BeScB4 (Cmmm, orthorhombic) / PBE / V/N 8.5 Å3/atom
ThCu2Tl2Te4 (C2/m, monoclinic) / r2SCAN+rVV10 / magnetic moment 0.00 Bohr magnetons per atom
sodium hydroxide (Cmc21, orthorhombic) / PBEsol / calculated bandgap 3.74 eV
AlAsS4 (I-4, tetragonal) / rev-vdW-DF2 / ΔEf -0.45 eV/atom